Crystal & Symmetry & Method & ΔE(VB1–VB2) [eV] \\
\hline
Al1 F6 Ga1 Zn1 & P312, #149 & r²SCAN & 1.85 \\
Li4 Se8 Tb3 Tm1 & R-3m, #166 & r²SCAN & 0.02 \\
LiSrLaF6 & P3 & r²SCAN & 0.02 \\
As1 Be1 Ca1 F1 & P4/nmm, #129 & r²SCAN & 0.00 \\
FrTe2O6 & R-3m & r²SCAN & 1.68 \\
O4 Rb2 Sr1 Zn2 & C2/m, #12 & r²SCAN & 0.02 \\
Ba3 Na1 Nd3 O20 Si6 & Ama2, #40 & r²SCAN & 0.00 \\
O6 Ti2 Zr1 & Cm, #8 & r²SCAN & 0.14 \\
SrCaSn & P-62m & r²SCAN & 0.28 \\
Ag2 Ba1 Se4 Sn1 & I222, #23 & r2SCAN+rVV10 & 1.76 \\
H8 Mg5 O9 & P-3m1, #164 & r2SCAN+rVV10 & 0.00 \\
monoclinic HfO$_{2}$ & P2$_{1}$/c, #14 & r²SCAN & 0.14 \\
Ir1 Nb1 O6 Sr2 & Fm-3m, #225 & r²SCAN & 0.00 \\
Al1 Au1 S2 & R-3m, #166 & r²SCAN & 0.06 \\
C22H20CdN6O10 & P-1 & r2SCAN+rVV10 & 0.56 \\
Br6 Cs1 Pr1 Sr1 & P-31c, #163 & r2SCAN+rVV10 & 0.00 \\